Calculated properties

Compound & Case & Functional & Remark & Harmonic wavenumber [cm-1] & Harmonic wavenumber with D in place of H [cm-1] \\
\hline
(10-10) surface of α-quartz SiO2 bearing 7.6 vicinal silanols per nm² & band of the Si-O stretch of OH bonded to Si (mixed with the motion of the slab's own bonds; the highest in wavenumber of 3 such; one mode per cell) at the reacting site after the step O-H* + HfCl4 → O-HfCl3* + HCl, in-plane cell area of 1.3 nm² & r2SCAN+rVV10 & such values missed their lab check in r2SCAN+rVV10; the product may have lower forms & 984 & 991 \\